Q: What does r2SCAN give for nitrogen incorporated on the oxygen sublattice in α-Ga$_2$O$_3$ (charge +5, N relaxed off the site, like an interstitial beside a vacancy)?
A: The on-site force constant of N (softest direction) is 5.7 eV/Å², the on-site force constant of N (intermediate direction) is 50.3 eV/Å² and the on-site force constant of N (stiffest direction) is 51.3 eV/Å².